optB88-vdW//r2SCAN+rVV10 gives MoCl5 adsorbed on a full inhibitor layer of pinacolborane (bound by HBpin + H* → BC6H12O2* + H2; 2.8 per nm²) on amorphous SiO2 with 4.1 OH per nm² (1.45 nm² cell) (remark: not checked against measurements; one patch of a glass that a learned potential made; the reference layer relaxed to a lower form; the slab has a lower form) a molecular adsorption energy (negative if bound) of -0.86 eV. rev-vdW-DF2//r2SCAN+rVV10 gives tetrakis(dimethylamido)hafnium adsorbed on a full inhibitor layer of (dimethylamino)trimethylsilane (bound by SiMe3(NMe2) + H* → SiC3H9* + C2H7N; 2.0 per nm²) on OH- and NH-terminated β-Si3N4(0001) (6.0 OH/nm², 6.0 NH/nm²) (1.50 nm² cell) (remark: not checked against measurements; the slab has a lower form) a molecular adsorption energy (negative if bound) of -0.46 eV. rev-vdW-DF2//r2SCAN+rVV10 gives tetrakis(tert-butoxo)hafnium adsorbed on a full inhibitor layer of ethanol (bound by EtOH → C2H5O* + ½ H2; 5.7 per nm²), less one molecule per cell, on clean Ru(0001) surface (1.57 nm² cell) (remark: not checked against measurements) a molecular adsorption energy (negative if bound) of -0.75 eV. r2SCAN+rVV10 predicts that tricarbonyl(trimethylenemethane)ruthenium adsorbed on a full inhibitor layer of 3-hexyne (bound by hexyne → C6H9* + ½ H2; 2.8 per nm²), less one molecule per cell, on bare TiN(100) (1.78 nm² cell) (remark: not checked against measurements; its electronic state is in doubt) has a molecular adsorption energy (negative if bound) of -0.86 eV. optB88-vdW//r2SCAN+rVV10 predicts that MoCl5 adsorbed on a full inhibitor layer of pivalic acid (bound by tBuCOOH + OH* → C5H9O2* + H2O; 3.6 per nm²), less one molecule per cell, on non-crystalline Al2O3 with 7.2 surface OH groups per square nanometer (1.11 nm² cell) (remark: not checked against measurements; one patch of a glass that a learned potential made; the slab has a lower form) has a molecular adsorption energy (negative if bound) of -1.02 eV. r2SCAN+rVV10 gives tetrakis(dimethylamido)zirconium adsorbed on a full inhibitor layer of acetylacetone (enol) (bound by Hacac → C5H7O2* + ½ H2; 2.7 per nm²) on clean W(110) surface (1.48 nm² cell) (remark: not checked against measurements) a molecular adsorption energy (negative if bound) of -0.79 eV. r2SCAN+rVV10 predicts that bis(tert-butylimido)bis(dimethylamido)molybdenum adsorbed on a full inhibitor layer of bis(dimethylamino)dimethylsilane (bound by SiMe2(NMe2)2 → SiC6H17N2* + ½ H2; 2.0 per nm²) on clean Mo(110) surface (1.54 nm² cell) (remark: not checked against measurements) has a molecular adsorption energy (negative if bound) of -0.77 eV.